DFT results

reaction Ni(iPr-dad)* → Ni* + iPr-dad* on Ni(111), iPr-dad: 1,4-diisopropyl-1,4-diazabutadiene
functional: r²SCAN+rVV10//rev-vdW-DF2
remark: this method puts whole depositions too far uphill
energy of reaction with all species adsorbed separately: 0.24 eV

H₃O⁺-assisted cleavage of the Si–N bond of Si(NH₂)₃-NHSi(OH)₃ (a Si3N4 model cluster) by HF in water, explicit solvation by 3 extra waters, 1 molar etchant in preassociated form, associative channel
functional: PBE0-D3(BJ)/SMD//B3LYP-D4
remark: this method missed its lab check
Gibbs free energy of the fourth intermediate (adduct) relative to the separated reactants at 25 °C: -150.7 kJ mol⁻¹
Gibbs free energy change from the isolated reactants to the fifth transition state, which involves 2 hydrogen transfers, at 25 °C: -83.0 kJ mol⁻¹
ΔG(INT5, adduct) at 25 °C relative to separated reactants: -120.9 kJ mol⁻¹
Gibbs energy of the sixth transition state relative to the separated reactants (2 H transfers, 25 °C): -110.3 kJ/mol
G_rel of intermediate 6 (adduct, 25 °C, zero at isolated reactants): -144.4 kJ mol⁻¹
ΔG(INT7) vs. separated reactants (adduct, 25 °C): -130.4 kJ mol⁻¹

clean (0001) surface of ruthenium, band of the Ru-C stretch of CH2 bonded to C and three Ru (mixed with the skeletal bend at Ru bonded to C and 9 Ru; one mode per cell) at the reacting site before the step Et* + H* → C2H6 (earlier: C2H6 dissociates at a bond to H), lateral cell size 1.0 nm²
functional: rev-vdW-DF2
mean bond length ⟨r⟩ of the stretching bonds: 2.195 Å

scandium trialuminide (Al₃Sc) (space group No. 221), random distribution of interstitial hydrogen, 12.0 defects/100 lattice sites, MLIP-chosen starting site
functional: GGA-PBEsol
remark: the interstitials may not be on their most stable site
mass per unit volume: 3.02 g/cm³
ΔV/V0 vs. the defect-free crystal with equal site count (uncertainty ≥ 0.5 percentage points): 2.6 %

gas-phase electron-impact dissociative ionization TiClBr₃ + e⁻ → Cl⁺ + TiBr₃ + 2e⁻
functional: ωB97M-V//ωB97X-D3(BJ)
remark: not checked against measurements
0 K thermochemical limit for the reaction: 16.58 eV

gaseous MoBr4, name: molybdenum tetrabromide
functional: B2GP-PLYP-D3(BJ)//ωB97X-D3(BJ)
remark: not checked against measurements
vertical ionization energy: 8.12 eV
adiabatic ionization potential: 8.10 eV
electron affinity (vertical): 2.00 eV
EA_adiab: 2.67 eV
anion vertical detachment energy: 3.22 eV

Si dangling bond (backed by three O) with added H near the interface of SiO2 on Si(111), depth in a-SiO₂ = 4.8 Å, relative to interface 2
functional: HISS
remark: one site in one model; shallow levels aren't counted; a lower structure may be missing
charge state of lowest formation energy over the whole Si band gap: 0.00 e

near-interfacial V_Si center in a Si₃N₄-on-Si(001) stack, 3.8 Å on the Si side of interface 2, site bonded to 4 Si atoms
functional: r²SCAN
remark: one site in one model; one charge is only metastable; includes a wider rearrangement of the stack; the same calculation in HSE06 missed its lab check
(-1/-2) charge transition level above the Si VBM: 1.02 eV

the reaction Sc(Me-amd)* → Sc(CH3NC(CH3)NCH2)* + H* on Sc/Si-terminated ScSi(010) (axes c < a < b), Me-amd: N,N'-dimethylacetamidinate
functional: optB88-vdW//rev-vdW-DF2
remark: the same calculation in rev-vdW-DF2 missed its lab check; the program warned about an electronic state; the barrier may be too low, as DFT didn't follow the whole path
activation energy from the adsorbed reactant: 1.01 eV

amorphous Ga-Zn oxide (Ga:Zn = 1:1), O atom (bonded to 3 Ga and 1 Zn; to 2 Ga and 1 Zn without the defect; 2.72 Å from the defect) at an O vacancy holding one H (charge -1; as H on metal; the missing O was bonded to 2 Ga and 2 Zn; nearest metals Zn at 1.9 Å, Ga at 2.1 Å, Ga at 2.1 Å, Zn at 2.2 Å and Zn at 3.2 Å)
functional: LAK on r²SCAN geometries
remark: such values missed their lab check; a learned potential made the glass; metals trap two of the electrons, and in HSE06 such forms are almost never as stable as charge +1
C_Q (e²qQ/h) of ¹⁷O: -3.80 MHz

aluminum-doped HfO₂ in the polar Pca2_1 phase, Al on 6.25% of cation sites with compensating V_O on 1.56% of O sites, lattice-matched to the polar phase's (111) plane under 0% biaxial strain, own minimum-energy orientation, cation disorder from a single Hf₃₀Al₂O₆₃ SQS
functional: r²SCAN+rVV10
remark: not checked against measurements
energy relative to the polar orthorhombic Pca2_1 film: 0.0 meV per formula unit

Σ11 (332)[1-10] symmetric tilt grain boundary in bcc Nb
functional: LAK + Landauer transport
remark: the same calculation in r2SCAN missed its lab check
AR: 0.527 fΩ m²
mean electron reflectance: 49.3 %
areal Landauer conductance: 0.9354 ×10¹⁵ S/m²